Computed values

Compound	Space group	System	Theory	Remark	Result
gas-phase dissociation AlMe2F → AlMeF + CH3	-	-	r²SCAN-D4//ωB97X-D3(BJ)	not checked against measurements	bond dissociation energy at 0 K 3.28 eV
the aqueous cleavage of the Si-C bond of Si(OH)3-CH2OH (a cluster model of a low-k film, as made or after a plasma) by acid hydrolysis with H3O⁺	-	3 further explicit waters, etchant at 1 mol/L, dissociative path	DLPNO-CCSD(T)/CBS//B3LYP-D4 plus ωB97M-V/SMD solvation	this method missed its lab check; the change with temperature is unreliable; probably too high, as the hydronium must stay beside the bond	log10 of the Eyring rate per bond in s⁻¹ (80 °C, 1 mol/L of etchant) -17.8; log10 of the Eyring rate per bond in s⁻¹ (160 °C, 1 mol/L of etchant) -14.0
(NH2 + H)/Si(100)-(2×1) (one pair per dimer, all NH2 on one side of the row)	-	C atom (in C9H24HfN3; bonded to 3 H and N; one of 3 alike) of the adsorbed product of the step N-H* + Hf(NEtMe)4 → N-Hf(NEtMe)3* + HNEtMe, adsorbed at an areal density of 0.85/nm²	PBEsol ΔSCF on r²SCAN+rVV10 geometries	not checked against measurements; the product may have lower forms	core-level C 1s binding-energy shift (relative to C bonded to 3 H and N in gaseous Hf(NEtMe)4) -1.09 eV
amorphous AlOF model	-	reaction AlI3* → Al vacancy + AlI3(g) at a top Al atom (originally bonded to 4 F and 2 O), rebuilt surface, 1.39 nm² simulation cell	r²SCAN+rVV10	not checked against measurements; a state may be metastable; one site of one small amorphous model	desorption energy of the etch product 3.78 eV
monoclinic HfO2(010) between W(110) electrodes with 5.6 more O per nm²	-	W atom (bonded to 2 O at 2.08 to 2.09 Å and 9 W at 2.70 to 3.23 Å; bonded to the added O; in the electrode's outer plane) at interstitial O (1.5 Å into the monoclinic HfO2(010) from the electrode's outer plane) in a stack	LAK ΔSCF on r²SCAN geometries	atoms' shifts narrowly missed their lab check; one small model of the interface	core-level W 4f binding-energy shift (relative to the same atom without the defect) 0.41 eV
gaseous YH2⁻	-	singlet, anion of: yttrium dihydride	ωB97X-D3(BJ)	-	Hirshfeld charge on the Y atom -0.38 e; Hirshfeld charge on each H atom -0.31 e
loss of one H atom from adsorbed CH3C to the Ni(111) surface, leaving CH2C* and H*	-	-	harmonic transition-state theory on r²SCAN+rVV10//rev-vdW-DF2	the same calculation in rev-vdW-DF2 missed its lab check on barriers	log10 of the forward rate constant in s⁻¹ (200 °C) 4.7; log10 of the forward rate constant in s⁻¹ (300 °C) 6.1; log10 of the forward rate constant in s⁻¹ (400 °C) 7.0; log10 of the backward rate constant in s⁻¹ (300 °C, per site at unit coverages) 6.9
alpha-As2Se3	-	interstitial silicon atom (Si_i), atoms exchanged with reservoirs of the pure elements	DFT-HSE06	a lower state may be missing; not checked against measurements	formation energy with Fermi level in mid gap 0.86 eV; most stable charge with Fermi level in mid gap 0.00 e; formation energy with Fermi level at valence band top (charge +2) -0.82 eV; formation energy with Fermi level at valence band top (charge 0) 0.86 eV
substitutionally doped TiO2 (α-PbO2 prototype, 8 formula units) with In occupying 1 of the Ti sites and Cl occupying 1 of the O sites	-	minimum-energy configuration among those examined, at zero applied stress	DFT (LDA)	the same calculation in r2SCAN+rVV10 missed its lab check; these methods wrongly put other TiO2 phases below rutile; the α-PbO2-type cell's phonons weren't tested	energy relative to the rutile phase 15.1 meV per formula unit
quartz (SiO2)	#154	nitrogen-fluorine pair (N_O–F_i), charge +1, spin 1/2, about C1 symmetry, nucleus: O with 2 Si at 1.58 to 1.64 Å, 2.68 Å from the atom with the most spin	DD-PBE0 on HSE06 geometries	-	isotropic ¹⁷O hyperfine coupling a -2.95 MHz; axial ¹⁷O hyperfine coupling b (A∥ = a + 2b) -3.30 MHz; quadrupole coupling eQVzz/h of ¹⁷O -5.67 MHz; net spin on the atom (in its Voronoi cell) 0.015 electrons
gaseous SnCl3(NCO)⁻	-	doublet, anion of: trichloro(isocyanato)tin	ωB97X-D3(BJ)	-	shortest Sn-Cl distance (center to ligand) 2.384 Å; longest Sn-Cl distance (center to ligand) 2.495 Å; Sn-N distance 2.066 Å; smallest Cl-Sn-Cl angle 102 degrees; largest Cl-Sn-Cl angle 152 degrees; smallest Cl-Sn-N angle 95 degrees
Ru(0001) with a quarter monolayer of atomic oxygen adsorbed at hcp hollows in a (2×2) arrangement	-	C atom (bonded to 3 H and C; one of 2 alike) of intact adsorbed 3-hexyne, adsorbed at an areal density of 0.99/nm²	r²SCAN+rVV10	-	shortest bond length C-H 1.09 Å; longest bond length C-H 1.12 Å; bond length C-C 1.52 Å; height above the adsorbate-free surface's top heavy atom 1.6 Å
single Cd atom on a pristine graphene monolayer without a substrate	-	-	rev-vdW-DF2 on r²SCAN+rVV10 geometries	the same calculation in r2SCAN+rVV10 missed its lab check	binding energy (at its deepest site, against the free atom, positive if bound) 0.14 eV; energy relative to the free atom (at the transition state for passing through) 12.51 eV
amorphous Ga2O3	-	interstitial H (charge 0; with a neutral H atom or a hole on O)	DFT-r2SCAN	not checked against measurements; a learned potential made the glass; such forms are almost never the stable ones; some sites aren't minima in HSE06; some sites ionize in HSE06	standard deviation of the whole ESR pattern from In, Ga and H hyperfine splittings (mean over 7 sites) 20.5 mT; standard deviation of the whole ESR pattern from In, Ga and H hyperfine splittings (lowest of 7 sites) 16.5 mT; standard deviation of the whole ESR pattern from In, Ga and H hyperfine splittings (highest of 7 sites) 24.5 mT; scatter (1σ) of the standard deviation of the whole ESR pattern from In, Ga and H hyperfine splittings (over 7 sites) 3.5 mT
F on O's site in amorphous In-Ga-Zn oxide (In:Ga:Zn = 3:2:1)	-	at an O site originally bonded to Ga at 1.88 Å, Ga at 1.89 Å, In at 2.25 Å, In at 2.29 Å	DD-PBE0	a learned potential made the glass; not checked against measurements; one site in one model; includes a lasting rearrangement of the glass	transition level below conduction band (+1/-1) -0.27 eV
melt-quenched amorphous InGaZnO4 (quench rate 270 K/ps)	-	In atom (bonded to 6 O at 2.14 to 2.37 Å), non-defective cell, melt-quench realization 4	HSE06 on r²SCAN geometries	such values missed their lab check, which had only other elements; a learned potential made the glass	quadrupole coupling C_Q of ¹¹⁵In 263 MHz
one extra Sr atom in organosilicate glass (SiCOH) with a 1:1 methyl:Si ratio	-	net charge 0, mean of per-cell minimum-energy sites	DD-PBE0 on r²SCAN geometries	not checked against measurements; the glass is a bond-switching model	solution energy (against a free Sr atom) -1.21 eV
reaction Ir(acac)3* → Ir(CH3C(O)CC(CH3)O)(acac)2* + H* on Ir(111) precovered with 5.0 O per nm²	-	1.61 nm² cell, acac: acetylacetonate	RPBE//rev-vdW-DF2	any barrier to entering the layer is left out	energy of the transition state relative to the gas-phase reactant 3.14 eV
loss of one H atom from adsorbed CCHCHCHO to the W(110) surface, leaving CCHCHCO* and H*	-	-	rev-vdW-DF2	not checked against measurements	reaction energy (each species adsorbed separately) -0.66 eV
single Zn atom on free-standing monolayer 1H-MoSe2 with a V_MoSe3 vacancy complex (one Mo and three neighbouring Se, cut from the upper face)	-	-	HSE06+rVV10 on r²SCAN+rVV10 geometries	the same calculation in r2SCAN+rVV10 missed its lab check	binding energy (at its deepest site, against the free atom, positive if bound) 1.87 eV; energy relative to the free atom (at the transition state for passing through) -1.67 eV; energy relative to an adatom on the pristine sheet (at its deepest site) -1.64 eV; energy relative to an adatom on the pristine sheet (at the transition state for passing through) -1.44 eV
amorphous In-Ga-Zn oxide (In:Ga:Zn = 3:1:1)	-	In atom (neighbours O at 2.05, 2.09, 2.23, 2.23, 2.27 and 2.47 Å; nearest metal Ga at 3.23 Å), defect-free, quenched sample 4	LAK ΔSCF on r²SCAN geometries	not checked against measurements; a learned potential made the glass	core-level In 3d binding-energy shift (relative to its element's mean in the defect-free film) -0.05 eV
w-AlN	-	germanium-oxygen pair (Ge_Al–O_N), most stable geometry for each charge state	DFT-HSE06	not checked against measurements	lowest principal value of the elastic dipole (positive if it expands the crystal) (charge -2, Fermi level at the valence band top) 9.4 eV; middle principal value of the elastic dipole (positive if it expands the crystal) (charge -2, Fermi level at the valence band top) 18.8 eV; highest principal value of the elastic dipole (positive if it expands the crystal) (charge -2, Fermi level at the valence band top) 26.2 eV
elementary step Al(C2H5)Cl* + * → AlCl* + C2H5* on Al-terminated Al3Ta(110)	-	-	RPBE//rev-vdW-DF2	no saddle, and the path may rise further	energy of the proposed path's top above the adsorbed reactant 0.59 eV
orthorhombic Pca2_1 ZrO2 doped with Sn on 3.12% of the cation sites, with uncompensated vacancies on 1.56% of the O sites	-	zero external stress, single Zr31SnO63 SQS cell, concerted ferroelectric switching by O migration across the cation layers via Pbcm	DFT (LDA)	not checked against measurements	switching barrier 121.7 meV per formula unit; energy of the reversed state relative to the start, with the dopants left in place -0.1 meV per formula unit; spontaneous polarization (half the charge switched along c) 65.6 μC/cm²
gas-phase reaction GeH2I2 → GeH2I + I	-	-	a collision-limit estimate on CCSD(T)//PBE0-D3(BJ)	not checked against measurements	log10 of an upper bound on the high-pressure rate constant in s⁻¹ (200 °C) -12.2; log10 of an upper bound on the high-pressure rate constant in s⁻¹ (300 °C) -7.1; log10 of an upper bound on the high-pressure rate constant in s⁻¹ (400 °C) -3.6
solid Y(C12H19N2)(C5H5)2 (C12H19N2 has SMILES CC(C)N=C([N-]C(C)C)C1=CC=CC1)	-	molecular crystal, space group P21/c, 4 formula units per primitive cell	r²SCAN+rVV10//rev-vdW-DF2	the same calculation in rev-vdW-DF2 missed its lab check on differences between like compounds	static sublimation energy (no vibrations) 142.8 kJ/mol; sublimation enthalpy at 298 K (estimated as the static energy minus 2RT) 137.8 kJ/mol
an isolated pair of neutral Zn and Ir atoms	-	lowest electronic state found, relative to the separate atoms	scalar-relativistic PBE0	not checked against measurements	interaction energy (0.8 Å apart) 454.3 eV; interaction energy (0.9 Å apart) 272.8 eV
amorphous indium zinc oxide (1:1 In:Zn) with one O replaced by N	-	mean over sites, EF = E_CBM, vs. ½N2 and ½O2	DFT-r2SCAN	a learned potential made the glass; not checked against measurements, and a related check on crystals missed	formation energy (charge +1) 5.04 eV; formation energy (charge -1) 4.43 eV
pristine (100) surface of TiN	-	reaction Ru(dmbd)(CO)3 → Ru(CO)3* + dmbd* (Ru(dmbd)(CO)3 = tricarbonyl(2,3-dimethylbutadiene)ruthenium) at a full inhibitor layer of pyridine (bound by pyridine → C5H4N* + ½ H2; 4.5 per nm²), at a gas pressure of 10 Pa, in a 1.78 nm² simulation cell	transition-state theory on rev-vdW-DF2//r²SCAN+rVV10	not checked against measurements; from a constrained structure, not a true saddle; its electronic state is in doubt; with estimated vibrations	Arrhenius activation energy of the reaction from the adsorbed state (250 °C) 6.21 eV; log10 of the rate constant of the reaction from the adsorbed state in s⁻¹ (250 °C) -48.7
monoclinic ZrO2	-	selenium substituting for oxygen (Se_O), most stable geometry for each charge state	DFT-r2SCAN	one charge would lose its carrier to a band; not checked against measurements	transition level above valence band (0/-1) 4.20 eV; pressure coefficient of the transition level's height above the valence band (0/-1) 20 meV/GPa; pressure coefficient of the transition level's depth below the conduction band (0/-1) -19 meV/GPa
amorphous Al2O3 with 7.2 OH per nm²	-	Si atom (in Cl2Si; bonded to 2 Cl, and to O and Al of the surface) of reacted SiCl2 (turned into Cl2HOSi (with OH from the slab, on Al)), coverage 0.90 per nm²	HSE06 ΔSCF on r²SCAN+rVV10 geometries	its lab check passed, but had no case like this; one small patch, and a learned potential made the glass; the surface is metastable, as it has a lower form; other products may be lower	core-level Si 2p3/2 binding energy (from the vacuum level of the adsorbate-free surface, calibrated to one measured line) 106.76 eV
gas-phase reaction HfCpCl3 + Si(NH2)(OSiH3)3 → Hf(NH2)Cl3 + Si(OSiH3)3(cyclo[CHCHCHCHCH])	-	second reactant: a molecular model of an amino group on oxide; surface modeled: silicon oxynitride	transition-state theory with Eckart tunneling on r²SCAN-D4//ωB97X-D3(BJ)	not checked against measurements; another of the model's groups binds in the highest saddle, which may lie too low	log10 of the rate constant in cm³ molecule⁻¹ s⁻¹ (100 °C, high-pressure limit) -33.5; log10 of the rate constant in cm³ molecule⁻¹ s⁻¹ (200 °C, high-pressure limit) -30.4; log10 of the rate constant in cm³ molecule⁻¹ s⁻¹ (300 °C, high-pressure limit) -28.3; log10 of the rate constant in cm³ molecule⁻¹ s⁻¹ (400 °C, high-pressure limit) -26.8